Crystal & Space group & System & Theory & Remark & Result \\
\hline
GaNiPdSc & F-43m, #216 & (1 1 0) surface plane, d$_{slab}$ = 8.7 Å & SevenNet-l3i5 (machine-learned potential) & - & surface energy 0.95 J/m2 \\
In2Ga4Te5Se & - & As substituting for Te (site 3 of 5) in a sheet, 1 in 15 & r²SCAN+D4 & - & substitution energy 1.45 eV \\
GeNi$_{3}$PdSi$_{3}$ & Pm, #6 & neutral vacancy on the germanium sublattice, 32-atom supercell, referenced to the pure elements & PBEsol & - & formation energy 1.55 eV \\
Co$_{2}$GaY$_{2}$ & Cmmm, #65 & (1 0 0) surface plane, d$_{slab}$ = 7.4 Å & HSE06 & - & magnetic moment 0.41 μB/atom \\
Se$_{6}$TaTe$_{2}$W$_{3}$ & Pmm2, #25 & bismuth atom occupying a tungsten lattice site (site 2 of 3), 1 of 6 replaced & OFR2 & - & density of states within about 0.4 eV of the Fermi level 0.406 states/eV per atom \\
La2Pd6Al & P-3m1 & (10-10) surface, 9.9 Å film & SevenNet-l3i5 (machine-learned potential) & - & surface energy 0.94 J/m2 \\
BaCuLaSe$_{3}$ & Pnma, #62 & - & AM05 & - & theoretical widest gap near the Fermi level 1.197 eV; theoretical gap between filled and empty levels 1.197 eV \\
AlFeMn$_{2}$ & Fm-3m, #225 & - & LDA & not the ground state & density of states within about 0.4 eV of the Fermi level 1.231 states/eV per atom; spin polarisation near the Fermi level 20.38 %; largest spin moment on one atom 2.307 μB \\
S$_{3}$Se$_{5}$Sn$_{3}$Ti & Pm, #6 & - & HSE06+D3 & - & mean spacing of the layers 6.215 Å \\
TiCu2Al & Fm-3m & Zn substituting for Al, 1 in 8 & r²SCAN+SOC & - & substitution energy 0.44 eV \\
Al3PO7 & R3m & neutral H interstitial, 33-atom cell, from the pure elements & rSCAN & doubtful: it includes the strain energy of another functional's geometry & formation energy 4.76 eV \\
ordered YSc$_{1.5}$In$_{0.5}$N$_{3}$ & Pmm2, #25 & neutral vacancy on the scandium sublattice (site 3 of 3), simulation box of 24 atoms & r2SCAN & doubtful: the moment doesn't fit the electron count, so bands are partly filled on this k-mesh & net spin moment of the cell 2.657 μB; largest spin moment on one atom 0.385 μB \\
SrZnGa2Sn & Imm2 & - & r2SCAN & - & theoretical band gap 0.00 eV \\
Ga$_{3}$In$_{4}$Sb$_{7}$ & R3, #146 & selenium atom occupying an antimony lattice site (site 2 of 3), 1 of 14 replaced & HSE06 & doubtful & substitution energy 0.24 eV \\
Ba$_{4}$FN$_{2}$ & R-3m, #166 & carbon atom occupying a nitrogen lattice site, 1 of 8 replaced & SevenNet-0 (machine-learned potential) & - & substitution energy 3.11 eV \\
Br$_{6}$CrLiRb$_{2}$ & P-3m1, #164 & (10-10) surface plane, d$_{slab}$ = 18.9 Å & LDA & doubtful: it includes the strain energy of another functional's geometry & surface energy 0.18 J/m2 \\